Calculated properties

When triclinic UTaO5F (space group P-1, #2) (orbitals: F O Ta U) is calculated with r²SCAN+rVV10, the O s-projected share of the lowest unoccupied states of the isolated monolayer is 0.0 %, the monolayer CBM O(p) fraction is 1 %, the Ta s-projected share of the lowest unoccupied states of the isolated monolayer is 1 %, the Ta-d weight at the CBM (freestanding layer) is 12 %, the U s-projected share of the lowest unoccupied states of the isolated monolayer is 0.0 % and the U-d weight at the CBM (freestanding layer) is 0.0 %.